ordered ZnS0.25Se0.5Te0.25 [Pmm2, orthorhombic], at p = 1 GPa by PBEsol (remark: doubtful) => polarization-averaged long-wavelength refractive index 2.768
CuAu-ordered Ga2PAs [P-4m2], +2% biaxial strain in the (001) plane by PBEsol (remark: doubtful) => polarization-averaged long-wavelength refractive index 3.579
Rb2TeO2F4 [I4/m, tetragonal] by HLE16 => polarization-averaged long-wavelength refractive index 1.363, ne − no 0.047
MgCdZn2O4 [Pm], +2% biaxial strain in the (010) plane, other dimensions held by PBEsol (remark: doubtful) => polarization-averaged long-wavelength refractive index 2.316